First-principles data

Compound & Symmetry & System & Theory & DOS within ~0.4 eV of EF [states/eV per atom] \\
\hline
Zr2S3Se & P-3m1 & on the lattice of Mo2S3Se & optB88-vdW & 0.551 \\